DFT results

Q: What does PET-OMat-S (machine-learned potential) give for L21 AlCrNi<sub>2</sub> (remark: doubtful: the cell is unstable against strain in DFT)?
A: The VRH shear modulus G is 41.18 GPa, the Young's modulus (Voigt–Reuss–Hill average) is 113.3 GPa, the c<sub>11</sub> is 157.9 GPa, the c<sub>12</sub> is 150.0 GPa, the c<sub>44</sub> is 118.9 GPa and the VRH Poisson's ratio is 0.376.